DFT results

Compound; Space group; System; Theory; Remark; Result
Zr₅Sn₃Se (zirconium tin selenide); P6₃/mcm; (112̄2) facet; r²SCAN; -; surface energy 1.31 J/m^2
orthorhombic distrontium silicide; -; -; DD-r2SCANH with spin-orbit coupling; -; theoretical bandgap 0.93 eV
NbMo3B4; Amm2; -; r²SCAN; -; mean atomic volume 10.6 A^3/atom
Ag₁₆Hg₈NiSi₇O₃₂; P1; -; r²SCAN; -; "shear modulus G 17 GPa; E-modulus 48 GPa"
2H-AgInO2; P63/mmc; -; r²SCAN; -; heat of formation -1.24 eV per atom
Al₂SeO₆; Pnnm; -; r²SCAN; -; "theoretical density 4.49 g/cm^3; E_compound − E_competing phases 38 meV atom⁻¹; E_coh 5.05 eV per atom"
CaTi2SnO6; Amm2; -; GGA-PBEsol; -; theoretical bandgap 1.63 eV
YSc₂O₄ (yttrium scandium oxide); Cmcm; -; r2SCAN+rVV10; -; net magnetization 0.00 μB/atom
Ni₂BeSi (nickel beryllium silicide); Fm3̄m; compare: mixture; BEEF-vdW; -; "BEEF-vdW formation energy -0.487 eV per atom; standard deviation σ_BEEF of the formation energy E_f 0.130 eV per atom; ensemble spread of the energy of decomposition into competing phases 28 meV atom⁻¹; ensemble fraction with E < E(competing-phase mixture) 84 %"
Rb₂WF₆ (rubidium tungsten fluoride); P3̄m1; -; r²SCAN; the magnetic order is undecided; net magnetization 0.22 μB/atom
Rb2Zr3Te6; C2/m; -; r2SCAN+rVV10; -; net magnetization 0.00 μB/atom
CoBeGe₂P₄; I4̄; -; r²SCAN; -; heat of formation -0.21 eV per atom
CaCu5-type ThCo₅; -; -; r²SCAN; -; "theoretical density 10.31 g/cm^3; E_coh 4.96 eV per atom"
Li-Mg-Pd-Ga compound LiMgPdGa; F4̄3m; (110) facet; r2SCAN+rVV10; -; WF 4.07 eV
CaHf₁₅O₃₁ (calcium hafnium oxide); P1; -; r2SCAN+rVV10; -; "shear modulus G 95 GPa; E-modulus 246 GPa"
ZnNiGeO₄; P4₁22; -; r2SCAN+U; -; "shear modulus G 84 GPa; E-modulus 221 GPa"